{"compound": "splitting of W(CH₃)₂(CH)* into co-products W(CH₃)₂* and CH* on the (110) face of tungsten", "method": "RPBE//rev-vdW-DF2", "remark": "the saddle has no imaginary mode on a rigid slab; the barrier may be too low, as DFT didn't follow the whole path", "forward barrier Ea,fwd, referenced to the adsorbed reactant [eV]": 0.51}
{"compound": "atomic H adsorbed on bare C54-TiSi2(001)", "system": "coverage 0.64 per nm²", "method": "RPBE", "remark": "not checked against measurements; the thin slab distorts; the surface is metastable, as it has a lower form", "E_ads (negative for stable adsorption) [eV]": -2.38, "ΔE_ads relative to ½ H₂(g) [eV]": -0.10}